Formula & Symmetry & Theory & Elastic Debye temperature [K] \\
\hline
SrCaRhAgN & Pmmm & MACE-MPA-0 (machine-learned potential) & 276.8 \\
LaYbS3 & Cmcm & PBEsol & 298.6 \\
BeAg2Cl4 & I-42m & GFN1-xTB (tight binding) & 130.8 \\
ZnCd4S2Te3 & Cm & Stillinger-Weber (force field) & 230.0 \\
La2Os4Ga3CuC2 & I4mm & PET-MAD-S 1.6 (machine-learned potential) & 348.6 \\
Ga2GeSe & I-42d & PBEsol & 289.2 \\
Zn3TlInSe6 & R3 & PET-OMat-S+D3(BJ) (machine-learned potential) & 209.8 \\
Sc2AsPO6 & R3m & r2SCAN & 409.2 \\
TaRhCoZn & I-4m2 & PBEsol & 369.7 \\
Ag2In2S3O & Pm & SevenNet-l3i5 (machine-learned potential) & 208.4 \\
CaMgF4 & I41md & r2SCAN & 411.9 \\
Sr2La3ScSn2O12 & R3 & MACE-MPA-0 (machine-learned potential) & 403.9 \\
RaSb2O6 & P-31m & PBEsol & 328.4 \\
FeP & C2/m & PBEsol & 547.9 \\
Ba4SbS2 & Cmcm & PBEsol & 181.1 \\
Pt3Ag5 & Cmmm & PBEsol & 232.9 \\
MgNi2Al & P4/mmm & PBEsol & 445.0 \\
Sc3PdO & Cmcm & PBEsol & 406.7 \\
Ru6Al5P & Immm & PBEsol & 534.3 \\
Cu5Sb & C2/m & PBEsol & 289.9 \\
La2Rh2In3 & C2/m & PBEsol & 215.3 \\
GdNi3PdIn & R3m & SevenNet-0 (machine-learned potential) & 244.8 \\
Ba2N2At & C2/c & PBEsol & 193.4 \\
YZr5Zn6 & Immm & PBEsol & 299.1 \\